tetragonal Cs₂TlVSe₄ (I4̄2m, no. 121) (-1.5% axial strain in the [110] direction) was studied in GGA-PBEsol, where its strain energy E_s equals 0.028 meV atom⁻¹ and its σ_uniaxial (tensile > 0) equals -0.019 GPa. Ga4Sb3P (P-43m) (-4.5% uniaxial strain along [111], other dimensions held) was studied in CHGNet 0.3.0 (machine-learned potential), where its strain energy E_s equals 10.97 meV atom⁻¹ and its σ_uniaxial (tensile > 0) equals -3.016 GPa. Within PET-OMat-S (machine-learned potential), cubic Mn₂CoGe (F4̄3m, no. 216) (biaxially strained by -1% in the (001) plane) is found to have a strain energy E_s of 1.819 meV atom⁻¹ and a ⟨σ_∥⟩ (tension positive) of -2.489 GPa. Within WC, zinc-blende GaAs (F-43m) (+1.5% uniaxial strain along [001]) is found to have a strain energy E_s of 1.245 meV atom⁻¹ and a σ_uniaxial (tensile > 0) of 1.179 GPa. tetragonal Ni₂B (I4/mcm, no. 140) (biaxially strained by +1% in the (001) plane) was studied in PET-MAD-S 1.6 (machine-learned potential), where its strain energy E_s equals 1.984 meV atom⁻¹ and its ⟨σ_∥⟩ (tension positive) equals 3.726 GPa. Within r²SCAN, MgCu2SiSeTe3 (Cm) (+0.75% biaxial strain in the (001) plane) is found to have a strain energy E_s of 0.611 meV atom⁻¹ and a ⟨σ_∥⟩ (tension positive) of 0.495 GPa. GaAl3P2Bi2 (R3m) (+1.5% biaxial strain in the (0001) plane, other dimensions held) was studied in MACE-MPA-0 (machine-learned potential), where its strain energy E_s equals 4.485 meV atom⁻¹ and its ⟨σ_∥⟩ (tension positive) equals 1.769 GPa. Within GGA-PBEsol, orthorhombic ordered Ga₀.₅Al₀.₅N (Pmmn, no. 59) (+4.5% [010]/[001] shear strain) is found to have a strain energy E_s of 14.33 meV atom⁻¹ and a shear stress component of 11.52 GPa.